[r²SCAN+rVV10] HBr on unpassivated GaP(110), coverage 0.80 per nm², intact (remark: at best metastable, as a reacted form is lower in r2SCAN+rVV10): shortest bond from adsorbate Br to surface Ga = 2.86 Å, largest change in Br-H bond length on adsorption = 0.012 Å